crystal  system  method  remark  C_Q (e²qQ/h) of ¹⁷O [MHz]
InGaZnO4 (amorphous, low density, 4.75 g/cm³)  O atom (bonded to 2 In and 1 Ga at 1.84 to 2.10 Å), defect-free, quenched sample 3  r2SCAN with semicore states  such values missed their lab check; a learned potential made the glass  4.56